DFT results

Formula	Space group	Case	Method	Result
B20 CrGe	P213	spins tetrahedral	optB86b-vdW	computed band gap 0.00 eV
V₅Al₂C₃	R3̄m, rhombohedral	-	GGA-PBEsol	lowest optical phonon at the zone centre (negative if imaginary) 96.77 cm⁻¹